Computed values

GGA-PBEsol predicts that Ti4C3N [R-3m] (-2.4% biaxial strain in the (0001) plane) has an average volume per atom of 9.4 Å³/atom.

GGA-PBEsol predicts that a sheet of W4Te3S5 (+1.5% biaxial strain in its plane) has a mean nearest-neighbor separation of 2.495 Å, a thickness excluding van der Waals radii of 3.457 Å, a shortest W nearest-neighbour distance of 2.374 Å and a maximum distance from W to its first-shell neighbors of 2.831 Å.

GGA-PBEsol gives 8H-ZnS [P63mc] (+2.4% biaxial strain in the (0001) plane, other dimensions held) a calculated smallest direct gap of 1.842 eV. When unstrained ZnS (8H, P63mc) is measured, the band gap is 3.83 eV.

GGA-PBE predicts that FeScGe [P-62m] (+0.8% uniaxial strain along [0001]) has an average strain perpendicular to the loading direction of -0.243 %.